{"compound": "ZB gallium arsenide", "system": "Fe in an interstitial position (Fe_i), charge +2, spin 2, about C3v symmetry, nucleus: As with 4 Ga at 2.51 to 2.52 Å and 1 Fe at 2.61 Å, 2.61 Å from the atom with the most spin", "method": "HSE", "remark": "rough, as it's sensitive to the k-mesh", "⁷⁵As NQCC [MHz]": -6.76, "quadrupolar asymmetry parameter ηQ": 0.00}